First-principles data

r²SCAN gives an O atom (bonded to 1 In, 1 Ga and 1 Zn; 3.33 Å from the defect) at an O vacancy holding two H (charge 0; as two H on metals; the missing O was bonded to 1 In, 1 Ga and 1 Zn; nearest metals Zn at 2.6 Å, In at 2.6 Å, Ga at 2.7 Å, Zn at 2.9 Å and Zn at 3.2 Å) in InGaZnO4 in a low-density amorphous state at 5.53 g/cm³ (remark: such values missed their lab check; a learned potential made the glass) a NQCC C_Q for ¹⁷O of 5.46 MHz and an EFG tensor asymmetry of 0.31.